{"formula": "Co6PtPd", "sg": "No. 123", "xc": "PBEsol+DMFT", "maximum dynamically screened moment of a d shell in the paramagnetic state [Bohr magnetons]": 1.187, "largest unscreened (instantaneous) d-shell local moment [Bohr magnetons]": 1.748, "quasiparticle mass enhancement factor m*/m_b": 2.773}
{"formula": "TiAg", "sg": "No. 74", "xc": "PBEsol+DMFT", "maximum dynamically screened moment of a d shell in the paramagnetic state [Bohr magnetons]": 0.608, "largest unscreened (instantaneous) d-shell local moment [Bohr magnetons]": 1.780, "quasiparticle mass enhancement factor m*/m_b": 1.462}
{"formula": "LuMoO4", "sg": "No. 141", "xc": "PBEsol+DMFT", "maximum dynamically screened moment of a d shell in the paramagnetic state [Bohr magnetons]": 0.831, "largest unscreened (instantaneous) d-shell local moment [Bohr magnetons]": 1.641}
{"formula": "PdTa2O6", "sg": "No. 136", "xc": "PBEsol+DMFT", "maximum dynamically screened moment of a d shell in the paramagnetic state [Bohr magnetons]": 1.607, "largest unscreened (instantaneous) d-shell local moment [Bohr magnetons]": 1.719}
{"formula": "Y3NiAg2", "sg": "No. 123", "xc": "PBEsol+DMFT", "maximum dynamically screened moment of a d shell in the paramagnetic state [Bohr magnetons]": 0.071, "largest unscreened (instantaneous) d-shell local moment [Bohr magnetons]": 1.018, "quasiparticle mass enhancement factor m*/m_b": 1.076}
{"formula": "YMnOTe2", "sg": "C2/m", "xc": "PBEsol+DMFT", "maximum dynamically screened moment of a d shell in the paramagnetic state [Bohr magnetons]": 4.298, "largest unscreened (instantaneous) d-shell local moment [Bohr magnetons]": 4.363}
{"formula": "Mg8TiSi3Se16", "sg": "No. 6", "xc": "PBEsol+DMFT", "maximum dynamically screened moment of a d shell in the paramagnetic state [Bohr magnetons]": 0.000, "largest unscreened (instantaneous) d-shell local moment [Bohr magnetons]": 1.442}
{"formula": "ScTi2Cr3", "sg": "P4/mmm", "case": "+3.6% biaxial strain in the (001) plane", "xc": "PBEsol+DMFT", "maximum dynamically screened moment of a d shell in the paramagnetic state [Bohr magnetons]": 2.904, "largest unscreened (instantaneous) d-shell local moment [Bohr magnetons]": 3.291}
{"formula": "Ni2SSe2", "sg": "No. 166", "xc": "PBEsol+DMFT", "maximum dynamically screened moment of a d shell in the paramagnetic state [Bohr magnetons]": 0.149, "largest unscreened (instantaneous) d-shell local moment [Bohr magnetons]": 1.096, "quasiparticle mass enhancement factor m*/m_b": 1.296}
{"formula": "MnNi2Zn", "sg": "No. 166", "xc": "PBEsol+DMFT", "remark": "not the ground state", "maximum dynamically screened moment of a d shell in the paramagnetic state [Bohr magnetons]": 3.512, "largest unscreened (instantaneous) d-shell local moment [Bohr magnetons]": 3.658}
{"formula": "Ca3V2O7", "sg": "No. 139", "case": "cell parameters taken from Sr3V2O7", "xc": "PBEsol+DMFT", "maximum dynamically screened moment of a d shell in the paramagnetic state [Bohr magnetons]": 0.522, "largest unscreened (instantaneous) d-shell local moment [Bohr magnetons]": 1.582, "quasiparticle mass enhancement factor m*/m_b": 1.792}
{"formula": "Fe3Co3Pt2Ni2", "sg": "No. 99", "xc": "PBEsol+DMFT", "maximum dynamically screened moment of a d shell in the paramagnetic state [Bohr magnetons]": 2.411, "largest unscreened (instantaneous) d-shell local moment [Bohr magnetons]": 2.674}
{"formula": "SrCuF6", "sg": "R-3m", "xc": "PBEsol+DMFT", "maximum dynamically screened moment of a d shell in the paramagnetic state [Bohr magnetons]": 0.859, "largest unscreened (instantaneous) d-shell local moment [Bohr magnetons]": 1.343, "quasiparticle mass enhancement factor m*/m_b": 2.337}
{"formula": "Al2NbB4", "sg": "No. 71", "xc": "PBEsol+DMFT", "maximum dynamically screened moment of a d shell in the paramagnetic state [Bohr magnetons]": 0.114, "largest unscreened (instantaneous) d-shell local moment [Bohr magnetons]": 1.673, "quasiparticle mass enhancement factor m*/m_b": 1.060}
{"formula": "Cs2NbBr4I2", "sg": "No. 139", "case": "cell parameters taken from Rb2NbBr4I2", "xc": "PBEsol+DMFT", "maximum dynamically screened moment of a d shell in the paramagnetic state [Bohr magnetons]": 0.957, "largest unscreened (instantaneous) d-shell local moment [Bohr magnetons]": 1.700}
{"formula": "ZrMnPt2", "sg": "Pmmm", "case": "-0.5% biaxial strain in the (001) plane", "xc": "PBEsol+DMFT", "remark": "not the ground state", "maximum dynamically screened moment of a d shell in the paramagnetic state [Bohr magnetons]": 2.935, "largest unscreened (instantaneous) d-shell local moment [Bohr magnetons]": 3.250}
{"formula": "YCoZn4", "sg": "F-43m", "xc": "PBEsol+DMFT", "maximum dynamically screened moment of a d shell in the paramagnetic state [Bohr magnetons]": 0.082, "largest unscreened (instantaneous) d-shell local moment [Bohr magnetons]": 1.423}
{"formula": "D019 Fe3Ga", "case": "-2% isotropic strain within the (0001) plane", "xc": "PBEsol+DMFT", "maximum dynamically screened moment of a d shell in the paramagnetic state [Bohr magnetons]": 1.370, "largest unscreened (instantaneous) d-shell local moment [Bohr magnetons]": 2.133, "quasiparticle mass enhancement factor m*/m_b": 3.503}
{"formula": "ScIrCoB2", "sg": "I-4m2", "xc": "PBEsol+DMFT", "maximum dynamically screened moment of a d shell in the paramagnetic state [Bohr magnetons]": 0.086, "largest unscreened (instantaneous) d-shell local moment [Bohr magnetons]": 1.415, "quasiparticle mass enhancement factor m*/m_b": 1.118}
{"formula": "Cr2Cu5Ni", "sg": "No. 139", "case": "cell parameters taken from Cr2Co5Ni", "xc": "PBEsol+DMFT", "maximum dynamically screened moment of a d shell in the paramagnetic state [Bohr magnetons]": 3.933, "largest unscreened (instantaneous) d-shell local moment [Bohr magnetons]": 4.077}
{"formula": "Zr2CrMnCo2", "sg": "Cmcm", "case": "+1.5% biaxial strain in the (100) plane", "xc": "PBEsol+DMFT", "maximum dynamically screened moment of a d shell in the paramagnetic state [Bohr magnetons]": 1.177, "largest unscreened (instantaneous) d-shell local moment [Bohr magnetons]": 2.328, "quasiparticle mass enhancement factor m*/m_b": 1.728}
{"formula": "Co6NiSn2Si2", "sg": "P3m1", "xc": "PBEsol+DMFT", "maximum dynamically screened moment of a d shell in the paramagnetic state [Bohr magnetons]": 0.735, "largest unscreened (instantaneous) d-shell local moment [Bohr magnetons]": 1.553, "quasiparticle mass enhancement factor m*/m_b": 1.743}
{"formula": "Mn2Co5Pt", "sg": "No. 99", "xc": "PBEsol+DMFT", "maximum dynamically screened moment of a d shell in the paramagnetic state [Bohr magnetons]": 3.473, "largest unscreened (instantaneous) d-shell local moment [Bohr magnetons]": 3.652}
{"formula": "Mg6MnAs2", "sg": "No. 189", "xc": "PBEsol+DMFT", "maximum dynamically screened moment of a d shell in the paramagnetic state [Bohr magnetons]": 3.121, "largest unscreened (instantaneous) d-shell local moment [Bohr magnetons]": 3.247}
{"formula": "SrCaNi4F12", "sg": "C2/m", "case": "+2% biaxial strain in the (001) plane", "xc": "PBEsol+DMFT", "maximum dynamically screened moment of a d shell in the paramagnetic state [Bohr magnetons]": 1.935, "largest unscreened (instantaneous) d-shell local moment [Bohr magnetons]": 1.951}
{"formula": "VNi7", "sg": "No. 225", "xc": "PBEsol+DMFT", "maximum dynamically screened moment of a d shell in the paramagnetic state [Bohr magnetons]": 0.344, "largest unscreened (instantaneous) d-shell local moment [Bohr magnetons]": 1.941, "quasiparticle mass enhancement factor m*/m_b": 1.855}
{"formula": "RuPd4IrSi3", "sg": "Amm2", "xc": "PBEsol+DMFT", "maximum dynamically screened moment of a d shell in the paramagnetic state [Bohr magnetons]": 0.181, "largest unscreened (instantaneous) d-shell local moment [Bohr magnetons]": 1.445, "quasiparticle mass enhancement factor m*/m_b": 1.080}
{"formula": "Ta6PdSn", "sg": "No. 143", "xc": "PBEsol+DMFT", "maximum dynamically screened moment of a d shell in the paramagnetic state [Bohr magnetons]": 0.038, "largest unscreened (instantaneous) d-shell local moment [Bohr magnetons]": 0.907, "quasiparticle mass enhancement factor m*/m_b": 1.004}
{"formula": "MgMn2O4", "sg": "Cmcm", "xc": "PBEsol+DMFT", "maximum dynamically screened moment of a d shell in the paramagnetic state [Bohr magnetons]": 3.892, "largest unscreened (instantaneous) d-shell local moment [Bohr magnetons]": 3.974}
{"formula": "Co2InAg3Al4", "sg": "No. 38", "xc": "PBEsol+DMFT", "maximum dynamically screened moment of a d shell in the paramagnetic state [Bohr magnetons]": 0.268, "largest unscreened (instantaneous) d-shell local moment [Bohr magnetons]": 1.319, "quasiparticle mass enhancement factor m*/m_b": 1.380}
{"formula": "NbCo2", "sg": "No. 194", "case": "+1.6% isotropic strain within the (0001) plane", "xc": "PBEsol+DMFT", "maximum dynamically screened moment of a d shell in the paramagnetic state [Bohr magnetons]": 0.388, "largest unscreened (instantaneous) d-shell local moment [Bohr magnetons]": 1.757, "quasiparticle mass enhancement factor m*/m_b": 1.457}
{"formula": "Ni2PtAl3", "sg": "P3m1", "case": "+0.5% biaxial strain in the (10-10) plane", "xc": "PBEsol+DMFT", "maximum dynamically screened moment of a d shell in the paramagnetic state [Bohr magnetons]": 0.106, "largest unscreened (instantaneous) d-shell local moment [Bohr magnetons]": 0.983, "quasiparticle mass enhancement factor m*/m_b": 1.216}